Compound	Space group	System	Method	Remark	Result	experiment
La2ScAlO6	P4/mmm	-	DFT-PBEsol	doubtful	harmonic average of the effective mass of holes over crystal directions 0.915 m0	-
Zn5Se4Te	#119	-	DFT (LDA)	-	harmonic average of the effective mass of holes over crystal directions 0.209 m0	-
ZrTi3O8	#3	under uniaxial strain of +0.8% in the [001] direction	GFN1-xTB (tight binding)	-	harmonic average of the effective mass of holes over crystal directions 1.397 m0; ΔE vs. the undeformed cell 0.386 meV/atom; stress along the uniaxial loading direction (positive for tension) 1.536 GPa	-
Al4SbAs3	#215	under uniaxial strain of +1.5% in the [001] direction	PBEsol+D3(BJ)	-	harmonic average of the effective mass of holes over crystal directions 0.205 m0; ΔE vs. the undeformed cell 1.096 meV/atom; stress along the uniaxial loading direction (positive for tension) 1.019 GPa	-
LiAuIn2Se4	#82	-	DFT-PBE	-	harmonic average of the effective mass of holes over crystal directions 0.182 m0	-
YSc6InN8	Pmm2	+1.5% biaxial strain in the (001) plane	DFT-PBE	doubtful: the gap is so narrow that the bands may be inverted	harmonic average of the effective mass of holes over crystal directions 0.404 m0	-
GeSi5N8	#6	-	DFT-PBE	-	harmonic average of the effective mass of holes over crystal directions 1.103 m0	-
CsRb3I2Br2	I4/mmm	-	DFT-PBE	doubtful	harmonic average of the effective mass of holes over crystal directions 1.201 m0	-
fluorite titanium dioxide	-	-	WC	-	harmonic average of the effective mass of holes over crystal directions 0.573 m0	TiO2 (anatase, I41/amd): hole mass = 0.8 m_e (298 K)
Pb2TiSnO6	#38	-	PW91	doubtful	harmonic average of the effective mass of holes over crystal directions 0.640 m0	-
ScNbO4	Cmmm	+2.4% biaxial strain in the (010) plane, other dimensions held	DFT-PBEsol	-	harmonic average of the effective mass of holes over crystal directions 2.244 m0	-
ScGeBiSe4	-	sheet	DFT-PBEsol	-	harmonic average of the effective mass of holes over crystal directions 0.360 m0	-
In5Al3N8	#156	biaxial ε_∥ = -1.6%, (0001) plane	DFT-PBE	doubtful: the gap is so narrow that the bands may be inverted	harmonic average of the effective mass of holes over crystal directions 0.241 m0	-
aluminum chloride (AlCl3)	#12	biaxial ε_∥ = -1.2%, (001) plane	PBE+D3	-	harmonic average of the effective mass of holes over crystal directions 1.561 m0; ΔE vs. the undeformed cell 2.079 meV/atom; avg. in-plane stress (+ = tension) -1.256 GPa	-
Ba3SrTe4	#221	-	DFT-PBEsol	-	harmonic average of the effective mass of holes over crystal directions 0.353 m0	-
Ga3AlO6	#146	biaxial ε_∥ = -1%, (0001) plane	DFT-PBE	-	harmonic average of the effective mass of holes over crystal directions 1.424 m0; ΔE vs. the undeformed cell 3.159 meV/atom; avg. in-plane stress (+ = tension) -4.873 GPa	-
Pb2CdWO6	Imm2	-	DFT-PBEsol	doubtful	harmonic average of the effective mass of holes over crystal directions 1.452 m0	-
Pb3SeO6	#63	with the lattice vectors of Pb3SO6	DFT-r2SCAN	doubtful	harmonic average of the effective mass of holes over crystal directions 2.575 m0	-
K5SnAs3	#14	biaxial ε_∥ = -0.5%, (001) plane	DFT-PBEsol	-	harmonic average of the effective mass of holes over crystal directions 0.365 m0	-
Tl2ClBr	#227	-	DFT-PBEsol	-	harmonic average of the effective mass of holes over crystal directions 0.366 m0; energy relative to the R-3m ordering 0.010 meV/atom	-
Sn2GeSe6	-	two-dimensional crystal	DFT-PBE	-	harmonic average of the effective mass of holes over crystal directions 0.325 m0	-
SrSc2HfO6	Imm2	+1.5% biaxial strain in the (001) plane	DFT-PBE	-	harmonic average of the effective mass of holes over crystal directions 1.290 m0	-
SnGeTe2	-	two-dimensional crystal, ε_biax = +2% in plane	revPBE	-	harmonic average of the effective mass of holes over crystal directions 0.153 m0	-
hafnium titanate (HfTiO4)	#12	biaxial ε_∥ = -1.6%, (001) plane	DFT-PBEsol	doubtful	harmonic average of the effective mass of holes over crystal directions 1.826 m0; ΔE vs. the undeformed cell 6.055 meV/atom	-
GaAlN2	#160	biaxial ε_∥ = +2%, (0001) plane	DFT-PBE	-	harmonic average of the effective mass of holes over crystal directions 0.459 m0; ΔE vs. the undeformed cell 11.69 meV/atom; avg. in-plane stress (+ = tension) 8.226 GPa	-
La2FeGaO6	#148	-	DFT-PBE	not the ground state; doubtful	harmonic average of the effective mass of holes over crystal directions 1.122 m0	-
In2GaAlN4	P3m1	+1.5% biaxial strain in the (11-20) plane	DFT-PBE	-	harmonic average of the effective mass of holes over crystal directions 0.182 m0; ΔE vs. the undeformed cell 5.288 meV/atom; avg. in-plane stress (+ = tension) 4.245 GPa	-
Ta3SbO10	#6	-	TPSS	-	harmonic average of the effective mass of holes over crystal directions 2.342 m0	-
beta-quartz germanium dioxide	#180	under 8 GPa pressure	optB88-vdW	doubtful	harmonic average of the effective mass of holes over crystal directions 2.398 m0	-
titanium orthosilicate (TiSiO4)	#3	-3.6% strain along [010], no Poisson relaxation	PBEsol+U	doubtful	harmonic average of the effective mass of holes over crystal directions 2.232 m0	-
HfTi3O8	#12	[100]–[010] shear strain: +1.5%	GFN1-xTB (tight binding)	-	harmonic average of the effective mass of holes over crystal directions 0.843 m0; ΔE vs. the undeformed cell 0.636 meV/atom; shear stress τ 1.396 GPa	-
pyrite-type CdSe2	-	biaxial ε_∥ = +2%, (001) plane	DFT-PBE	-	harmonic average of the effective mass of holes over crystal directions 0.420 m0	-